| Crystal | Space group | System | Method | Remark | Result | measured |
|---|---|---|---|---|---|---|
| TiRhCoCu | F-43m, #216 | - | DFT-PBEsol | without LO-TO splitting | highest phonon wavenumber at q = 0 (without LO–TO splitting) 223 1/cm | - |
| Ga2O3 | Pnma, #62 | - | r²SCAN+D3(BJ) | - | effective mass of electrons 0.27 m_0 | Ga2O3 (β, C2/m): electron mass 0.28 m_e (isotropic average, n-type, optical Hall effect) |
| LiCa2AgCl6 | R3, #146 | -1% biaxial strain in the (0001) plane | hybrid DFT (HSE06) | - | computed lowest direct band-gap energy E_dir 5.305 eV; strain energy 0.804 meV per atom; direction-averaged in-plane stress σ_ip (positive for tension) -0.437 GPa | - |
| cristobalite-type GeO2 | P41212, #92 | - | rev-vdW-DF2 | without LO-TO splitting | highest phonon wavenumber at q = 0 (without LO–TO splitting) 837 1/cm | GeO2 (rutile, P42/mnm): highest zone-centre phonon 870 cm⁻¹ (B2g Raman) |